## C9H10N2 (P21)
SCAN+rVV10 results
CBM effective mass: 1.31 mₑ

## tetragonal CaF2I2Rb2 (I4/mmm)
AK13 results
remark: doubtful
CBM effective mass: 3.28 mₑ

## Ba2SnI6 (R-3m)
r²SCAN results
CBM effective mass: 0.48 mₑ

## triclinic C16H22Br6F2N2Sn (P-1)
BEEF-vdW results
CBM effective mass: 2.55 mₑ

## TlNbOBr4 (C2), +1.6% biaxial strain in the (010) plane, other dimensions held
r2SCAN+rVV10 results
remark: doubtful: the k-points may have missed a band edge, or a crossing of bands
CBM effective mass: 0.93 mₑ

## orthorhombic Mo3S6Se2W (Imm2), at 1 GPa
r2SCAN+D3(BJ) results
CBM effective mass: 0.62 mₑ

## rhombohedral Al3BiGaP3 (R3m)
HISS+SOC results
CBM effective mass: 0.26 mₑ

## rhombohedral As4CdGa4Se (R3m)
r²SCAN results
CBM effective mass: 0.05 mₑ

## cubic MgO (Pm-3m), at 8 GPa
HSE06 results
CBM effective mass: 0.32 mₑ

## monoclinic Bi2ClS4Tl (C2/m), at 1.5 GPa
r²SCAN results
CBM effective mass: 0.31 mₑ

## monoclinic C10H24P2O4 (C2/m), uniaxial [001] strain of -1%
HSE06+D3(BJ) results
CBM effective mass: 1.93 mₑ

## rhombohedral AgF6Na2Tl (R3)
r²SCAN results
CBM effective mass: 0.62 mₑ

## rhombohedral La2STe2 (R-3m), -1.5% (0001) biaxial strain
HSE06+D3 results
CBM effective mass: 0.48 mₑ

## CdTiO3 (Pnma), -0.8% uniaxial strain along [001]
GGA-PBEsol results
remark: doubtful
CBM effective mass: 0.82 mₑ

## trigonal Hf2S5SeSn (P3m1), (0001) plane strained biaxially by +3%, remaining dimensions unchanged
TASK results
CBM effective mass: 0.63 mₑ

## monoclinic Hf2O8Sr2Zr (C2/m)
r²SCAN results
CBM effective mass: 1.19 mₑ

## C4Br4S3 (P-1)
HSE06+D3 results
remark: doubtful
CBM effective mass: 1.81 mₑ

## monoclinic C5H11NO2 (P21/c), at 2 GPa
r2SCAN+D3(BJ)-ATM results
CBM effective mass: 3.19 mₑ

## trigonal Cu2O4ScY (P-3m1)
GGA-PBEsol results
CBM effective mass: 0.90 mₑ

## Ga2Al5Sb7 (R3m)
optB88-vdW results
CBM effective mass: 0.06 mₑ

## hexagonal CuLa3S7Zr (P63)
r²SCAN results
CBM effective mass: 0.76 mₑ

## cubic Cs3F6Y (Fm-3m)
mTASK results
CBM effective mass: 0.88 mₑ

## MgScNO (Pbcm), at 6 GPa
r²SCAN results
CBM effective mass: 0.65 mₑ

## C2H9N11O8 (C2/c), at 1.5 GPa
LDA results
remark: doubtful
CBM effective mass: 5.33 mₑ

## monoclinic LaN2OTa (P21/c)
GGA-PBEsol results
CBM effective mass: 0.77 mₑ

## rhombohedral I6PtSr (R-3m)
optB88-vdW results
remark: doubtful: the gap is so narrow that the bands may be inverted
CBM effective mass: 0.17 mₑ

## monoclinic C2H3AgClN (P21/m)
SG4 results
CBM effective mass: 2.18 mₑ

## trigonal Cs2La2SSe3 (P3m1)
optPBE-vdW results
CBM effective mass: 0.66 mₑ

## CuAlF4 (P-43m), at 4 GPa
LDA results
CBM effective mass: 0.51 mₑ

## HfZr2Se6 (P-31c)
rev-vdW-DF2 results
remark: doubtful: the gap is so narrow that the bands may be inverted
CBM effective mass: 0.42 mₑ

## cubic GeHfO3 (Pm-3m), at 12 GPa
GGA-PBEsol results
CBM effective mass: 0.26 mₑ

## monoclinic GaO4V (C2/m), using the GaNbO4 cell parameters
GGA-PBEsol results
remark: doubtful
CBM effective mass: 2.37 mₑ